HISS predicts that NaIBr (No. 8) (remark: doubtful) has a hole mass (harmonic mean over directions) of 0.267 m_e.
MN15-L predicts that 2H-BaNiO3 (No. 194) has a hole mass (harmonic mean over directions) of 2.253 m_e.
r²SCAN predicts that HfO2 (No. 60) (remark: doubtful) has a hole mass (harmonic mean over directions) of 2.763 m_e.
GGA-PBEsol gives CaPbHgO2Cl2 (No. 8) (remark: doubtful) a hole mass (harmonic mean over directions) of 1.655 m_e.
r²SCAN gives Sb7O5F11 (No. 5) (at 7.5 GPa) a hole mass (harmonic mean over directions) of 4.936 m_e.
OFR2 predicts that KNCO (No. 160) has a hole mass (harmonic mean over directions) of 2.587 m_e.
GGA-PBEsol predicts that LiCdInTe2Se (No. 1) (P1-ordered, unlike-pair fraction 56%) (remark: doubtful) has a hole mass (harmonic mean over directions) of 0.305 m_e.
r²SCAN gives Rh2O3(II)-type In2O3 (+1.2% [001]/[010] shear strain) (remark: doubtful) a hole mass (harmonic mean over directions) of 2.318 m_e.
r²SCAN gives LaRhH6 (R-3m) a hole mass (harmonic mean over directions) of 0.428 m_e, a shear modulus (Hill average) of 44.68 GPa, a Young's modulus (Hill average) of 110.6 GPa, an elastic constant C11 of 146.5 GPa and an elastic constant C12 of 39.73 GPa.
r2SCAN+D3(BJ) predicts that Ca2Al2Se3Te2 (P-3m1) has a hole mass (harmonic mean over directions) of 0.639 m_e.
SCAN+rVV10 predicts that Ti3Si2GeN8 (No. 8) (at 10 GPa) (remark: doubtful) has a hole mass (harmonic mean over directions) of 0.786 m_e.
HSE predicts that CsTiSe2 (No. 15) (ε_biax = -3% in the (100) plane) (remark: doubtful) has a hole mass (harmonic mean over directions) of 4.761 m_e.
GGA-PBEsol gives Hf2Pd2GaBi (P-4m2) (remark: doubtful: the gap is so narrow that the bands may be inverted) a hole mass (harmonic mean over directions) of 0.703 m_e.
GGA-PBEsol gives B6Bi (R-3m) a hole mass (harmonic mean over directions) of 0.472 m_e, a shear modulus (Hill average) of 122.3 GPa, a Young's modulus (Hill average) of 289.9 GPa, an elastic constant C11 of 346.4 GPa and an elastic constant C12 of 116.5 GPa.
r²SCAN gives LiSb3O4Br2 (No. 38) (ε_biax = -1% in the (100) plane) a hole mass (harmonic mean over directions) of 0.833 m_e, an energy relative to the unstrained cell of 1.495 meV/atom and a mean in-plane stress, positive in tension of -1.392 GPa.
GGA-PBEsol gives Cu3AgTiTe4 (No. 23) (ε_biax = -1.6% in the (001) plane) a hole mass (harmonic mean over directions) of 0.842 m_e, an energy relative to the unstrained cell of 3.166 meV/atom and a mean in-plane stress, positive in tension of -1.280 GPa.
HSE06+D3 gives HfZrSeO5 (No. 6) (-1% uniaxial strain parallel to [010]) (remark: doubtful) a hole mass (harmonic mean over directions) of 0.613 m_e.
LAK gives PbNiC2O6 (No. 166) a hole mass (harmonic mean over directions) of 3.318 m_e and a largest spin moment on one atom of 1.759 μB.
GGA-PBEsol predicts that BeCu2ZrS4 (No. 1) has a hole mass (harmonic mean over directions) of 0.468 m_e and an energy relative to the I-42m order of -32.17 meV/atom.
r2SCAN+rVV10 gives Sn2HfGeO6 (No. 146) a hole mass (harmonic mean over directions) of 0.473 m_e.
WC predicts that Ba2AuP (R3m) (remark: doubtful) has a hole mass (harmonic mean over directions) of 2.279 m_e.
In experiments on SiC (6H, P63mc), the hole mass is 1 m_e. revTPSS predicts that SiC (No. 156) has a hole mass (harmonic mean over directions) of 0.562 m_e.
r²SCAN predicts that Al5Ga2P6As (No. 160) (at 4 GPa) has a hole mass (harmonic mean over directions) of 0.406 m_e.
r²SCAN gives Cd3Zn3S2Se4 (No. 156) a hole mass (harmonic mean over directions) of 0.369 m_e.